| Crystal | Space group | System | Functional | Volume [Å³ per atom] |
|---|---|---|---|---|
| ordered Zr₀.₅Ti₀.₅Cl₄ | P1̄ | 2 + 2 superlattice | PBE+D3(BJ) | 26 |
| Cd₄S₂TeSe | P4̄m2 | 3 + 3 superlattice | Stillinger-Weber (force field) | 28 |